{"formula": "Y2CoMoO6", "sg": "No. 148", "xc": "r²SCAN", "remark": "not the ground state", "max. atomic spin moment ms [μB]": 2.117}
{"formula": "La2YMn4Sn4", "sg": "No. 71", "xc": "GGA-PBEsol", "remark": "not the ground state", "V/N [A^3/atom]": 22.1}
{"formula": "LaLuO3", "sg": "No. 156", "case": "-1.5% [11-20] uniaxial strain", "xc": "GGA-PBEsol", "remark": "doubtful", "hole eff. mass (directional harmonic avg.) [m_e]": 1.149}
{"formula": "Al2NP", "sg": "No. 160", "xc": "TM", "ΔHf [eV atom⁻¹]": -0.64}
{"formula": "K2ZrTaO6", "sg": "No. 225", "xc": "TM", "density of electronic states g(E) within roughly 0.2 eV on either side of the Fermi level [states/eV per atom]": 0.520}
{"formula": "ZrNb3N4", "sg": "No. 221", "xc": "r²SCAN", "mass density [g/cm^3]": 8.000, "average nearest-neighbour interatomic distance [Å]": 2.228, "a [Å]": 4.455, "mean bond length between the Nb site and its 6 nearest neighbours [Å]": 2.228}
{"formula": "CoPb2", "sg": "No. 12", "xc": "HSE03", "remark": "doubtful: it relaxed to a cell whose proportions differ from the given one's by over 8%", "net magnetization [Bohr magnetons per atom]": 0.64}
{"formula": "WRhNi2", "sg": "No. 123", "xc": "DFT-LDA", "density of electronic states g(E) within roughly 0.2 eV on either side of the Fermi level [states/eV per atom]": 1.358, "Fermi velocity averaged over the Fermi surface [10⁵ m/s]": 2.155}
{"formula": "CuAl3P2Se2", "sg": "P-4m2", "xc": "PBEsol+U+SOC", "wavenumber of the lowest-lying optical phonon at the Brillouin zone centre (negative if imaginary) [1/cm]": 63.00}
{"formula": "VNiAs", "sg": "Pnma", "xc": "GGA-PBEsol", "density of electronic states g(E) within roughly 0.4 eV on either side of the Fermi level [states/eV per atom]": 0.891}
{"formula": "SrLa4Mg", "sg": "No. 123", "xc": "r²SCAN", "wavenumber of the lowest-lying optical phonon at the Brillouin zone centre (negative if imaginary) [1/cm]": 37.33}
{"formula": "rhombohedral LaAlO3", "case": "under +3.6% shear between [1-100] and [11-20]", "xc": "r²SCAN", "me* [m_e]": 0.65}
{"formula": "InAlBSb3", "sg": "No. 8", "case": "Cm atomic arrangement with 57% mixed pairs", "xc": "GGA-PBEsol", "mass density [g/cm^3]": 5.395, "average nearest-neighbour interatomic distance [Å]": 2.437, "a [Å]": 7.358, "lattice constant b [Å]": 12.65, "cell length c [Å]": 7.352, "lattice angle β of the conventional cell [°]": 111.3}
{"formula": "Mn2CoGe", "sg": "No. 123", "xc": "MACE-MPA-0 (machine-learned potential)", "V/N [A^3/atom]": 12.2}
{"formula": "Ta3V2CN4", "sg": "P3m1", "xc": "PET-OMat-S (machine-learned potential)", "compression modulus [GPa]": 320}
{"formula": "TiVSn2S8", "sg": "No. 10", "case": "+1% (001) biaxial strain", "xc": "rev-vdW-DF2", "net magnetization [Bohr magnetons per atom]": 0.05}